First-principles data

According to r2SCAN, a neutral titanium interstitial in ZrTi$_3$O$_8$ (space group C222) (supercell size: 36 atoms) has a net spin moment of the cell of 2 μB and a largest spin moment on one atom of 0.433 μB.
At the SCAN level, Cu substituting for Mg in geikielite (MgTiO3) (space group R-3) (1 in 8) shows a net spin moment of the cell of 1 μB and a largest spin moment on one atom of 0.673 μB.
At the optB88-vdW level, a neutral zirconium monovacancy (site 1 of 2) in Zr$_3$GeO$_8$ (space group Cmmm) (supercell size: 24 atoms) shows a net spin moment of the cell of 4 μB and a largest spin moment on one atom of 0.791 μB.
At the PBEsol level, zinc incorporated on the aluminum sublattice in ScAlIn$_2$O$_6$ (space group R3) (on 1 of 4 sublattice sites) shows a net spin moment of the cell of 1 μB and a largest spin moment on one atom of 0.113 μB.
According to PBE, cadmium incorporated on the sodium sublattice in NaCu$_3$TiSe$_4$ (space group P$\bar{4}$3m) (on 1 of 4 sublattice sites) has a net spin moment of the cell of 0.999 μB and a largest spin moment on one atom of 0.155 μB.
According to PBEsol, oxygen incorporated on the chlorine sublattice in Cs$_2$TiCl$_6$ (space group Fm$\bar{3}$m) (on 1 of 24 sublattice sites) has a net spin moment of the cell of 1 μB and a largest spin moment on one atom of 0.221 μB.
According to PBE+D3(BJ), V substituting for W in 2H-WSe2 (space group P63/mmc) (under -0.5% of biaxial strain in the (0001) plane, 25% V) (remark: doubtful: the moment doesn't fit the electron count, so bands are partly filled on this k-mesh) has a net spin moment of the cell of 0.776 μB and a largest spin moment on one atom of 0.690 μB.
At the LDA level, a neutral Al vacancy (site 2 of 3) in Ga2Al3P2As3 (space group Cm) (30-atom cell) shows a net spin moment of the cell of 0.925 μB and a largest spin moment on one atom of 0.285 μB.